{"formula": "bare (111)-oriented platinum surface", "case": "ordered monolayer of the phosphonic acid C6H7O3P (R-PO(OH)2 → RPO3H* + ½ H2, R = phenyl), molecular coverage 3.75 nm⁻², 1 per periodic cell", "xc": "rev-vdW-DF2", "remark": "this kind of calculation missed its lab check", "monolayer thickness (top atom of the uncoated surface to top atom of the molecules, excluding H) [angstrom]": 6.9}
{"formula": "bare NiAl(110) surface", "case": "ordered monolayer of C6H6O (R-OH → RO* + ½ H2, R = phenyl), molecular coverage 4.33 nm⁻², 2 per periodic cell", "xc": "rev-vdW-DF2", "remark": "this kind of calculation missed its lab check", "monolayer thickness (top atom of the uncoated surface to top atom of the molecules, excluding H) [angstrom]": 5.5}
{"formula": "bare tetragonal SrTiO3(001), SrO-ended", "case": "ordered monolayer of the phosphonic acid C6H7O3P (R-PO(OH)2 → RPO3H* + H*, R = phenyl, H* on a surface anion), molecular coverage 4.95 nm⁻², 3 per periodic cell", "xc": "rev-vdW-DF2", "remark": "this kind of calculation missed its lab check", "monolayer thickness (top atom of the uncoated surface to top atom of the molecules, excluding H) [angstrom]": 7.3}
{"formula": "hydroxylated wurtzite ZnO(0001), with 5.6 bridging OH per nm²", "case": "ordered monolayer of the silanetriol C10H7F17O3Si (O-H* + R-Si(OH)3 → O-Si(OH)2R* + H2O, R = 1H,1H,2H,2H-perfluorodecyl), molecular coverage 3.7 nm⁻², 2 per periodic cell", "xc": "rev-vdW-DF2", "remark": "this kind of calculation missed its lab check; the polar slab has an unscreened field; the silanes aren't cross-linked; protons moved, so the layer isn't quite the equation's product; includes a rearrangement of the surface", "monolayer thickness (top atom of the uncoated surface to top atom of the molecules, excluding H) [angstrom]": 14.9}
{"formula": "bare (111)-oriented silver surface", "case": "ordered monolayer of the amine C8H19N (R-NH2 → RNH2*, R = octyl), molecular coverage 4.63 nm⁻², 1 per periodic cell", "xc": "rev-vdW-DF2", "remark": "this kind of calculation missed its lab check", "monolayer thickness (top atom of the uncoated surface to top atom of the molecules, excluding H) [angstrom]": 10.8}
{"formula": "clean rutile SnO2 (110) surface", "case": "ordered monolayer of the carboxylic acid C19H38O2 (R-COOH → RCOO* + H*, R = octadecyl, H* on a surface anion), molecular coverage 2.33 nm⁻², 1 per periodic cell", "xc": "rev-vdW-DF2", "remark": "this kind of calculation missed its lab check; sensitive to the slab's thickness", "monolayer thickness (top atom of the uncoated surface to top atom of the molecules, excluding H) [angstrom]": 11.4}
{"formula": "bare ZrN(100)", "case": "ordered monolayer of the amine C8H19N (R-NH2 → RNH2*, R = octyl), 4.77 molecules per nm², 1 per cell", "xc": "rev-vdW-DF2", "remark": "this kind of calculation missed its lab check", "monolayer thickness (top atom of the uncoated surface to top atom of the molecules, excluding H) [angstrom]": 11.4}
{"formula": "clean rutile GeO2 (110) surface", "case": "ordered monolayer of the carboxylic acid C9H18O2 (R-COOH → RCOO* + H*, R = octyl, H* on a surface anion), molecular coverage 2.8 nm⁻², 1 per periodic cell", "xc": "rev-vdW-DF2", "remark": "this kind of calculation missed its lab check; sensitive to the slab's thickness", "monolayer thickness (top atom of the uncoated surface to top atom of the molecules, excluding H) [angstrom]": 7.0}
{"formula": "bare (110)-oriented tantalum surface", "case": "ordered monolayer of the thiol C11H22S (R-SH → RS* + ½ H2, R = undec-10-enyl), molecular coverage 3.72 nm⁻², 2 per periodic cell", "xc": "rev-vdW-DF2", "remark": "this kind of calculation missed its lab check", "monolayer thickness (top atom of the uncoated surface to top atom of the molecules, excluding H) [angstrom]": 11.6}
{"formula": "bare (111)-oriented iridium surface", "case": "ordered monolayer of the phosphonic acid C11H23O3P (R-PO(OH)2 → RPO3H* + ½ H2, R = undec-10-enyl), molecular coverage 4.49 nm⁻², 2 per periodic cell", "xc": "rev-vdW-DF2", "remark": "this kind of calculation missed its lab check", "monolayer thickness (top atom of the uncoated surface to top atom of the molecules, excluding H) [angstrom]": 13.8}
{"formula": "bare (111)-oriented aluminum surface", "case": "ordered monolayer of the alcohol C4H10O (R-OH → RO* + ½ H2, R = butyl), molecular coverage 4.15 nm⁻², 2 per periodic cell", "xc": "rev-vdW-DF2", "remark": "this kind of calculation missed its lab check", "monolayer thickness (top atom of the uncoated surface to top atom of the molecules, excluding H) [angstrom]": 5.7}